Simulation summary

compound  space group  case  functional  shortest N-Al distance [Å]  distance of N from the nearest ideal Ru site (a vacated one) [Å]
Al3 Ru2  I4/mmm, #139  one N atom captured by the Ru monovacancy, N next to 5 Al  r2SCAN  1.84  1.28